Calculated properties

Calculations on a (10-11) thin film of W3Te4 (approx. thickness 14 Å, S instead of the outermost Te) with HSE yield a work function of 5.04 eV.
Calculations on the (10-10) surface of Ru3Nb2Ti (space group P-3m1, No. 164) (11.4 Å thick film) with r²SCAN yield a work function of 3.88 eV.
With HSE, we obtain for the (101) surface of CrNb4Si3 (space group I4/mcm, No. 140) (10.9 Å thick film) a work function of 4.06 eV.
Calculations on the (110) surface of Zr5Sc4 (space group I4/mmm, No. 139) (6.7 Å thick film) with DFT-LDA yield a work function of 2.66 eV.
With r²SCAN, we obtain for the (001) surface of Al2Nb3C (space group P4132, No. 213) (5.3 Å thick film) a work function of 3.79 eV.
Calculations on a (001) thin film of W5V2 (≈14-Å-thick layer, film plane {310} in the underlying cubic frame, outermost W exchanged for Cr) with r²SCAN (remark: doubtful) yield a work function of 3.93 eV.
Calculations on the (010) surface of Cu2Mg2Ca (space group C2/m, No. 12) (8.1 Å thick film) with HSE12s yield a work function of 3.42 eV.
Calculations on the (100) surface of In7Ir2Ca (space group I4/mmm, No. 139) (4.6 Å thick film) with HSE yield a work function of 3.76 eV.
With r2SCAN+SOC, we obtain for the (010) surface of MgIrP (space group P21/c) (7.7 Å film) a work function of 4.29 eV.
Calculations on a (11-20) thin film of vanadium monoxide (VO) (ca. 9 Å thick) with rMS-RPBEl (remark: doubtful: the cells may be in different spin or electronic states, so their differences needn't come from the stated change) yield a work function of 2.78 eV.
With N12, we obtain for the (001) surface of Ti3CN2 (space group Cmcm, No. 63) (8.5 Å thick film) a work function of 2.99 eV.
With GGA-PBEsol, we obtain for the (010) surface of plutonium (Pu) (space group Fddd, No. 70) (9.7 Å thick film) a work function of 3.27 eV.